DFT results

SnPbSi2Ge4 [P3m1] (1 + 1 superlattice) was studied in GFN1-xTB (tight binding), where its K0 equals 60 GPa.